Computed values

According to DFT-HSE06, C_N–Be_B in h-BN (P6₃/mmc) (at the measured lattice, charge 0, spin 1, about C2v symmetry, nucleus: B with 3 N at 1.41 to 1.47 Å, 3.05 Å from the atom with the most spin, mean of 2 alike) (remark: the ground state is unsure; in a test radical the isotropic part was over 25% off the all-electron value) has a boron-11 hyperfine tensor eigenvalue closest to zero of -0.60 MHz, a principal ¹¹B hyperfine coupling constant with the second-largest absolute value of -2.20 MHz, a largest-magnitude principal value of the ¹¹B hyperfine tensor of -2.27 MHz and a core contribution to A_iso(¹¹B) of -0.27 MHz.